Simulation summary

- W(110) (bare) against a-Si$_{3}$N$_{4}$ terminated by NH$_{2}$ at 4.3 per nm² and NH at 4.3 per nm², initial uptake of MoCl5 with no inhibitor, precursor pressure of 10 Pa: transition-state theory on rev-vdW-DF2//r²SCAN+rVV10 (no better than guessing on published processes) (remark: this method missed its lab check on sticking probabilities; first steps on ideal surfaces, not a film's selectivity; one patch of a glass that a learned potential made; the limits are for a further step that takes 1 s or no time; the slab has a lower form; this approach missed its lab check on selectivity; uptake on Si3N4 may be too high; uptake on W(110) may be too high) lower bound on the base-10 logarithm of the uptake rate on W(110) relative to Si$_{3}$N$_{4}$ at 550 °C 0.4, upper limit of log10(R_W(110)/R_Si$_{3}$N$_{4}$) for uptake at 550 °C 1.4